Calculated properties

Q: What does PBEsol give for a (110) surface slab of Fe2PtAu (roughly 8 Å in thickness, outermost Au sites occupied by Li)?
A: The net magnetic moment is 1.59 μB per atom.

Q: What does PBEsol give for Fe2GaB2 in Cmmm, No. 65?
A: The net magnetic moment is 0.49 μB per atom.

Q: What does HSE06 give for PdFeOTe(1 0 0) in P4/nmm, No. 129 (film 7.7 angstroms in thickness)?
A: The net magnetic moment is 0.97 μB per atom.

Task: estimate the r²SCAN result for EuAuAs(11-20) in P6_3/mmc, No. 194 (film 6.6 angstroms in thickness).
Answer: net magnetic moment 2.32 μB per atom

Q: What does r2SCAN+rVV10 give for the (110) surface of LiTiFePt in F-43m (6.2 Å film) (remark: doubtful)?
A: The net magnetic moment is 0.39 μB per atom.

Task: estimate the AM05 result for the (101) surface of MnAl in I41/amd (9.9 Å film).
Answer: net magnetic moment 1.39 μB per atom

Q: What does optPBE-vdW give for SmPdZn in P-62m, No. 189?
A: The net magnetic moment is 1.98 μB per atom.

Task: estimate the r²SCAN result for CoAg2Al2 in R3m, No. 160.
Answer: net magnetic moment 0.32 μB per atom

Q: What does HSE06 give for EuIn4(1 1 0) in C2/m, No. 12 (film 8.8 angstroms in thickness)?
A: The net magnetic moment is 1.45 μB per atom.

Q: What does r²SCAN give for L12 MnPt3(3 1 1) (film 7.0 angstroms in thickness)?
A: The net magnetic moment is 1.19 μB per atom.

Task: estimate the HSE06 result for Rb2NiBi2 in Cmcm, No. 63.
Answer: net magnetic moment 0.00 μB per atom

Task: estimate the r²SCAN result for Mn2Pt10AsP in I4/mmm.
Answer: net magnetic moment 0.68 μB per atom

Q: What does HSEsol give for the (110) surface of Rb2NaNiF6 in Fm-3m (5.9 Å film)?
A: The net magnetic moment is 0.10 μB per atom.

Q: What does r2SCAN+rVV10 give for the (101) surface of Fe5Co4Pd in P4/m (10.4 Å film)?
A: The net magnetic moment is 2.31 μB per atom.

Q: What does LDA give for Mg2MnSe3(1 0 0) in Imm2, No. 44 (film 8.4 angstroms in thickness) (remark: not the ground state)?
A: The net magnetic moment is 0.83 μB per atom.

Task: estimate the HSE06 result for UCuBi2 in P4/nmm, No. 129 (remark: not the ground state).
Answer: net magnetic moment 0.60 μB per atom